First-principles data

CdHgZn4S2Te4 (space group C222)
functional: r2SCAN meta-GGA
enthalpy of formation: -0.56 eV per atom

NaLi₂BiCl₆ (space group R3)
functional: HSE06 hybrid DFT
enthalpy of formation: -1.58 eV per atom